Simulation summary

* In<sub>3</sub>BN<sub>4</sub> (#215): rev-vdW-DF2 lowest optical phonon at the zone centre (negative if imaginary) 119.6 cm⁻¹
* BSi<sub>2</sub>As (#122), (001) plane strained biaxially by +0.75%: DFT-r2SCAN lowest optical phonon at the zone centre (negative if imaginary) 159.0 cm⁻¹
* Ga<sub>4</sub>BAs<sub>5</sub> (#119), uniaxial strain ε = -2% along [100]: DFT-HSE06 lowest optical phonon at the zone centre (negative if imaginary) 64.10 cm⁻¹
* Mn<sub>5</sub>Mg<sub>2</sub>STe<sub>6</sub> (#160): DFT-r2SCAN (remark: not the ground state) lowest optical phonon at the zone centre (negative if imaginary) 19.08 cm⁻¹
* AlWO<sub>4</sub> (#65): HISS lowest optical phonon at the zone centre (negative if imaginary) 172.3 cm⁻¹
* NiPt<sub>2</sub>CoSi<sub>2</sub> (#160): DFT-r2SCAN lowest optical phonon at the zone centre (negative if imaginary) 101.2 cm⁻¹
* InZr<sub>8</sub> (#139), with the lattice vectors of Ti<sub>8</sub>In: DFT-r2SCAN lowest optical phonon at the zone centre (negative if imaginary) 84.54 cm⁻¹
* Mn<sub>3</sub>Nb<sub>2</sub>Ti (#123), uniaxial strain ε = +0.5% along [100]: DFT-PBEsol lowest optical phonon at the zone centre (negative if imaginary) 97.99 cm⁻¹
* AlAuTi (#187): DFT-PBEsol lowest optical phonon at the zone centre (negative if imaginary) 99.10 cm⁻¹, resistivity from phonons at 300 K (in the basal plane) 62.39 μΩ cm, resistivity from phonons at 300 K (along c) 22.51 μΩ cm, electron-phonon coupling constant λ 0.444, electrons' mean free path at 300 K 3.678 nm
* beta-MoSi2 (P6222), -1.2% biaxial strain in the (10-10) plane: DFT-PBEsol lowest optical phonon at the zone centre (negative if imaginary) 194.9 cm⁻¹
* Cd4Zn3S6Se (R3m), +1% biaxial strain in the (0001) plane, other dimensions held: DFT-PBEsol lowest optical phonon at the zone centre (negative if imaginary) 25.13 cm⁻¹
* Sn<sub>6</sub>STe<sub>5</sub> (#164): DFT (LDA) lowest optical phonon at the zone centre (negative if imaginary) -42.95 cm⁻¹